Calculated properties

| crystal | symmetry | theory | result |
|---|---|---|---|
| CuRuTeO6 | C2/c | r2SCAN meta-GGA | volume per atom 11.2 Å³ per atom |
| SrAg2TeO6 | P21/c | r2SCAN meta-GGA | maximum sphere-projected spin moment 0.29 μB |